We ran vdW-DF3-opt2 on Zr substituting for Pd (site 3 of 3) in vysotskite (PdS) (P42/m) (1 in 16) (remark: doubtful: it includes the strain energy of another functional's geometry) and found that its energy of substitution is -2.31 eV.
When K2PtTeSe (C2/m) is calculated with MS-PBEl, the mixing energy relative to K₂PtTe₂ and K₂PtSe₂ in the Immm structure is 14.98 meV per atom.
We ran r2SCAN on the (112̄0) SrMgIrO₆ surface (P312) (7.8 Å thick film) and found that its specific surface energy is 0.56 J/m2.
When Nb₂MoWSe₈ (Pmm2) is calculated with optB88-vdW, the V/N is 22.0 Å^3/atom.
We ran HSE06 on the (101̄0) Ca₂MgAg₃ surface (P3̄m1) (8.7 Å thick film) (remark: doubtful) and found that its DOS within ~0.2 eV of EF is 0.491 states/eV per atom.
We ran MS1 on the (010) Ag₂TeS₂Se surface (Cmc2₁) (8.4 Å thick film) and found that its EA is 3.86 eV.
When W_Hf in HfPdSi (Pnma) (6.25% W doping) is calculated with PBEsol, the calculated ε(lowest unoccupied) − ε(highest occupied) is 0.000 eV.
We ran PBEsol on the (100) In₃AsSSe₂ surface (Pmn2₁) (4.1 Å thick film) and found that its specific surface energy is 0.35 J/m2.
We ran r2SCAN on TaNb5Co7 (R3m) (remark: doubtful: the cells may be in different spin or electronic states, so their differences needn't come from the stated change) and found that its cell parameter a is 4.833 Å and its c-axis length is 25.95 Å.
When neutral v_Mg in MgZrGa₆ (P4/mmm) (32-site supercell) is calculated with LDA, the DOS within ~0.4 eV of EF is 0.386 states/eV per atom.
We ran vdW-DF-C09 on W_Ta in LiCu₂TaSe₄ (P4̄2m) (substituted fraction x = 1/4) (remark: doubtful: it includes the strain energy of another functional's geometry) and found that its energy of substitution is 2.50 eV.
When Hf₆PtTe₂ (P31m) is calculated with r2SCAN, the cell parameter a is 7.679 Å and the c-axis length is 3.701 Å.